First-principles data

Formula & Theory & Interface energy [J/m²] \\
\hline
Tm on CdTe (110) & r²SCAN & -1.93 \\
HfMo$_{2}$ on ZnO (0001) & r²SCAN & -4.00 \\
Mg on CdZnTe$_{2}$ (001) & r²SCAN & -0.57 \\
ScNiGa$_{2}$ on In$_{2}$AsP (001) & r²SCAN & 0.02 \\
GdSi on GaAs (110) & r²SCAN & -0.65 \\
CaAg on Si (100) & r²SCAN & -0.02 \\
Li on Ga2AsP(110) & r²SCAN & -2.47 \\
Cu on BP (110) & r²SCAN & 1.85 \\
Ta$_{5}$Si$_{3}$ on ZnTe (001) & r²SCAN & 1.35 \\
CuAl on GaN (000-1) & r²SCAN & -0.17 \\
La$_{4}$Rh$_{3}$ on Si (111) & r²SCAN & -0.21 \\
ZrGa on ZnTe (001) & r²SCAN & 0.08 \\
NiSi on AlAs (110) & r²SCAN & 1.34 \\
MoIr$_{3}$ on F-terminated diamond (100) & r²SCAN & -0.97 \\
YGa$_{2}$ on c-BN (001) & r²SCAN & 4.06 \\
La3Sn7 on CdTe(001) & r²SCAN & -0.55 \\
ErSi on Ga$_{2}$AsSb (110) & r²SCAN & 0.18 \\
CoSi on Ga2AsP(001) & r²SCAN & 1.84 \\
Ir$_{2}$Si on Si (110), with segregated Ge & r²SCAN & -0.22 \\
Ag$_{3}$In on AlGaN$_{2}$ (000-1) & r²SCAN & 1.76 \\
NbGe$_{2}$ on O-terminated diamond (110) & r²SCAN & -0.99 \\
ZrPt$_{3}$ on ZnO (0001) & r²SCAN & -0.06 \\
CuGa$_{2}$ on InAlP$_{2}$ (001) & r²SCAN & 0.55 \\
Ti3Pt5 on ZnTe(110) & r²SCAN & 1.00 \\